First-principles data

DFT-LDA gives Hf4ZrS6Se4 in P3m1 (at 0.5 GPa) a calculated direct gap Eg,dir of 1.148 eV.
DFT (PBEsol) gives Li2AgF3 in P-3m1 (6 GPa) an atomic volume of 9.2 Å³ per atom.
DFT (r2SCAN) gives CuGaTeS in Cc (+2% biaxial strain parallel to (001), zero out-of-plane strain) an average in-plane stress (σxx + σyy)/2 (tensile > 0) of 2.706 GPa.
N12 predicts that SrPbMgH6 in P3m1 has an atomic volume of 11.7 Å³ per atom.
DFT (PBEsol) gives Zr2NbSb in P4/mmm a wavenumber of the lowest-lying optical phonon at the Brillouin zone centre (negative if imaginary) of 133.2 cm-1.
rigid-ion Morse (force field) gives Ca2Sc2O5 in P4/mmm a stiffness matrix element C44 of 23.98 GPa, a Poisson's ratio νH in the Hill approximation of 0.329, a longitudinal sound velocity vl (polycrystalline) of 7.837 km s⁻¹, an aggregate shear-wave velocity VS of 3.955 km s⁻¹ and a Debye temperature ΘD from the average sound velocity of 549.5 K.
DFT (PBEsol) predicts that Cu4P3Se4 in P-1 has an electron effective mass of 0.42 m_e.
DFT (r2SCAN) gives ordered Ba0.75Sr0.25NiO2 in Imm2 (under uniaxial strain of -0.5% in the [001] direction) an atomic volume of 15.2 Å³ per atom.